Simulation summary

As measured, unstrained Fe0.6Ni0.4 (alloy, Fm-3m) has an ordered moment of 2.44 μB (polycrystal, for Fe, 298 K, disordered, neutron scattering). rSCAN gives Ni₂Fe₃ (Fmmm) (+1% biaxial strain in the (001) plane, other dimensions held) a mean density of states in a window of roughly ±0.2 eV centred on E_F of 0.757 states/eV per atom, a spin polarisation in the vicinity of the Fermi level of -63.99 % and a highest spin moment of any atom of 2.785 μ_B.
r²SCAN+rVV10 predicts that hexagonal diplatinum silicide has a mean density of states in a window of roughly ±0.2 eV centred on E_F of 0.192 states/eV per atom.
DFT-PBE predicts that ZnCd₃Te₄ (Cmmm) has a mean density of states in a window of roughly ±0.2 eV centred on E_F of 0.276 states/eV per atom.
DFT-PBE predicts that PtRuZrSi₂ (I4̄m2) (on the lattice of ZrRuNiSi2) has a mean density of states in a window of roughly ±0.2 eV centred on E_F of 0.356 states/eV per atom, an unscreened plasma energy averaged over polarisation directions of 5.305 eV, an intraband plasma energy for polarisation parallel to the basal plane of 4.521 eV, a c-axis unscreened plasma energy of 6.599 eV, a ⟨ρλ⟩ (orientational average) of 11.84 10⁻¹⁶ Ω m² and an in-plane ρλ product of 15.58 10⁻¹⁶ Ω m².
DFT-PBE predicts that Co2Cu3Al3 (P-6m2) (on the lattice of Ir2Cu3Al3) has a mean density of states in a window of roughly ±0.2 eV centred on E_F of 0.743 states/eV per atom, a spin polarisation in the vicinity of the Fermi level of -17.34 % and a highest spin moment of any atom of 0.728 μ_B.
DFT-PBEsol predicts that Mo₃Co (Immm) (remark: not the ground state) has a mean density of states in a window of roughly ±0.2 eV centred on E_F of 1.093 states/eV per atom, a mean carrier speed at the Fermi energy of 3.496 10⁵ m/s, a spin polarisation in the vicinity of the Fermi level of -24.88 %, a highest spin moment of any atom of 1.011 μ_B, an unscreened plasma energy averaged over polarisation directions of 5.669 eV and a ⟨ρλ⟩ (orientational average) of 6.964 10⁻¹⁶ Ω m².
rev-vdW-DF2 gives TaWSe₂Te₂ (P3m1) (at 2 GPa) a mean density of states in a window of roughly ±0.2 eV centred on E_F of 0.552 states/eV per atom.
DFT-PBE predicts that Ta3WHfC5 (Imm2) has a mean density of states in a window of roughly ±0.2 eV centred on E_F of 0.329 states/eV per atom.